ScGeH3CO3 (R-3, #148)
functional: r²SCAN+D4
density: 2.56 g/cm³
E_compound − E_competing phases: 67 meV/atom